DFT results

compound & system & method & remark & result \\
\hline
regular Al-O bond near the interface of Al2O3 on Ga-terminated GaAs(001) & 1.2 Å into the amorphous Al2O3 from interface 1, the upper cation-terminated (001) face of GaAs against Al2O3, total charge 0, reaction: Al-O + HF → Al-F + H-O & RPBE & one path at one site in one model; the bonds that change differ from those named; may include a change elsewhere in the stack; the start is hardly a minimum; not checked against measurements & activation energy of the forward reaction 0.03 eV; energy change of the reaction (products minus reactants) -1.38 eV \\
interface between SiO$_{2}$ and Si(001) in model 2 & Si dangling bond (backed by three Si, a model of the Pb1 centre) near the interface, 1.1 Å into the Si from interface 2, total charge 0, reaction: Si• + H2 → Si-H + H & r2SCAN+rVV10 & one path at one site in one model; the released atom ends up bonded, not free; the same calculation in HSE06 missed its lab check & activation energy of the forward reaction 0.98 eV; E$_{TS}$ − E$_{FS}$ 0.59 eV; energy change of the reaction (products minus reactants) 0.39 eV \\
a regular O atom near the interface of amorphous SiO2 on amorphous InGaZnO4 (model 2) & 1.2 Å into the amorphous InGaZnO4 from interface 1, total charge +1, reaction: O-H → H on another O, sought towards the channel's middle & HSE & one path at one site in one model; not checked against measurements & activation energy of the forward reaction 0.06 eV; E$_{TS}$ − E$_{FS}$ 0.06 eV; energy change of the reaction (products minus reactants) -0.01 eV \\
Si₂O≡Si• centre near the interface of SiO$_{2}$ on Si$_{0.75}$Ge$_{0.25}$(001) pseudomorphically strained to Si & 0.7 Å into the Si0.75Ge0.25 from interface 2, total charge 0, reaction: Si• + H2O → Si-OH + H & LC-ωPBE & one path at one site in one model; the released atom ends up bonded, not free; an end point may not be fully relaxed; more than one step, with one saddle converged; the path dips below its start; not checked against measurements & activation energy of the forward reaction 0.21 eV \\
O vacancy near the interface of monoclinic-phase HfO$_{2}$(001) on an amorphous SiO$_{2}$ layer & 0.6 Å into the amorphous SiO2 from interface 1, total charge +1, reaction: H in the O vacancy → the vacancy + H on a nearby anion & HISS & one path at one site in one model; not checked against measurements & activation energy of the forward reaction 2.33 eV; E$_{TS}$ − E$_{FS}$ 0.96 eV; energy change of the reaction (products minus reactants) 1.37 eV \\
a Si dangling bond (backed by two N and one O) near the interface of Si2N2O on Si(001) & 3.4 Å into the amorphous Si2N2O from interface 2, total charge 0, reaction: Si-F + H2O → Si-OH + HF & HSE & one path at one site in one model; not checked against measurements & activation energy of the forward reaction 1.53 eV \\
C3≡Si• dangling bond near the SiO$_{2}$/4H-SiC polar-face interfaces, model 3 & 0.6 Å into the 4H-SiC from interface 1, the Si face, (0001), of 4H-SiC against SiO2, total charge +1, reaction: Si-H + H on an anion → bare Si + H2 & HISS & one path at one site in one model; the reactants have a lower arrangement; the same calculation in HSE06 missed its lab check & activation energy of the forward reaction 0.93 eV; energy change of the reaction (products minus reactants) 0.40 eV \\
dangling bond on a silicon atom with two Si and one O nearest neighbors, in the vicinity of the interface of the Si(001)/SiO$_{2}$/HfO$_{2}$ stack & 0.6 Å into the Si from interface 1, the upper (001) face of Si against SiO2, total charge +1, reaction: Si-H + H in a bond of the channel → bare Si + H2 & r²SCAN & one path at one site in one model; the reactants have a lower arrangement; the same calculation in HSE06 missed its lab check & activation energy of the forward reaction 0.89 eV; energy change of the reaction (products minus reactants) 0.18 eV \\